Calculated properties

Calculations on Ru4Si3 (I4/mmm, no. 139) (spin-orbit: if heavy) with r2SCAN meta-GGA yield a r2SCAN square-wire resistivity ρ (w = 8 nm, T = 300 K, any SOC correction included) of 26.6 μΩ cm. With r2SCAN meta-GGA, we obtain for CNZr2 (I41/amd, no. 141) (spin-orbit: if heavy) a r2SCAN square-wire resistivity ρ (w = 8 nm, T = 300 K, any SOC correction included) of 20.4 μΩ cm. Calculations on MgN3Ti2 (Immm, no. 71) (spin-orbit: if heavy) with r2SCAN meta-GGA yield a r2SCAN square-wire resistivity ρ (w = 8 nm, T = 300 K, any SOC correction included) of 33.2 μΩ cm. Calculations on V3CrCoB4 (Cm) (spin-orbit: if heavy) with r2SCAN meta-GGA yield a r2SCAN square-wire resistivity ρ (w = 8 nm, T = 300 K, any SOC correction included) of 39.9 μΩ cm. Calculations on COZr2 (R-3m, no. 166) (spin-orbit: if heavy) with r2SCAN meta-GGA yield a r2SCAN square-wire resistivity ρ (w = 8 nm, T = 300 K, any SOC correction included) of 23.2 μΩ cm. Calculations on Ti2BeB3 (P6/mmm) (spin-orbit: if heavy) with r2SCAN meta-GGA yield a r2SCAN square-wire resistivity ρ (w = 8 nm, T = 300 K, any SOC correction included) of 22.0 μΩ cm. Calculations on C3SiTi4 (P63/mmc, no. 194) (spin-orbit: if heavy) with r2SCAN meta-GGA yield a r2SCAN square-wire resistivity ρ (w = 8 nm, T = 300 K, any SOC correction included) of 43.2 μΩ cm. With r2SCAN meta-GGA, we obtain for AlGa2Ni3 (P6/mmm, no. 191) (spin-orbit: if heavy) a r2SCAN square-wire resistivity ρ (w = 8 nm, T = 300 K, any SOC correction included) of 6.3 μΩ cm. With r2SCAN meta-GGA, we obtain for Nb2CH (P3m1) (spin-orbit: if heavy) a r2SCAN square-wire resistivity ρ (w = 8 nm, T = 300 K, any SOC correction included) of 25.1 μΩ cm. With r2SCAN meta-GGA, we obtain for L12 scandium trialuminide (spin-orbit: if heavy) a r2SCAN square-wire resistivity ρ (w = 8 nm, T = 300 K, any SOC correction included) of 26.3 μΩ cm. Calculations on B4NZr3 (R-3m, no. 166) (spin-orbit: if heavy) with r2SCAN meta-GGA yield a r2SCAN square-wire resistivity ρ (w = 8 nm, T = 300 K, any SOC correction included) of 34.3 μΩ cm. With r2SCAN meta-GGA, we obtain for Ga5O10Sc2 (R-3m, no. 166) (spin-orbit: if heavy) a r2SCAN square-wire resistivity ρ (w = 8 nm, T = 300 K, any SOC correction included) of 63.8 μΩ cm.